We ran r2SCAN on uranium nickel phosphide (UNi4P2) [P42/mnm, tetragonal] and found that its magnetic moment per atom is 0.00 μB per atom.